First-principles data

| crystal | symmetry | system | method | result |
|---|---|---|---|---|
| LaV0.125Sc0.875O3 | Pnma | random alloy | HSE | theoretical band gap 3.05 eV |
| MgZnMnF6 | P-31c | (10-11) surface, ending in F over Zn and F, from the bulk band edges | r2SCAN+U | ionization energy 6.88 eV |